Simulation summary

Crystal & Symmetry & Case & Functional & Result \\
\hline
W2VCN2 & C2 & pressurized to 10 GPa & r²SCAN & a 6.196 Å; unit cell dimension b 4.883 Å; cell length c 3.936 Å; crystallographic density Dx 13.38 g/cc; average nearest-neighbor distance 2.117 Å; shortest C nearest-neighbour distance 2.121 Å \\
Ca2SrNSb & P4/mmm & - & HSE06 & a 4.885 Å; cell length c 5.138 Å; crystallographic density Dx 4.111 g/cc; average nearest-neighbor distance 2.670 Å \\
PtCs2Cl2Br2 & Pmm2 & -2% (001) biaxial strain & r²SCAN & a 4.743 Å; unit cell dimension b 7.443 Å; cell length c 7.698 Å; crystallographic density Dx 4.226 g/cc; average nearest-neighbor distance 2.702 Å; shortest Cs nearest-neighbour distance 3.501 Å \\
ZnAgMg & Imma & - & r²SCAN & a 5.142 Å; unit cell dimension b 5.462 Å; cell length c 7.430 Å; crystallographic density Dx 6.289 g/cc; average nearest-neighbor distance 2.754 Å \\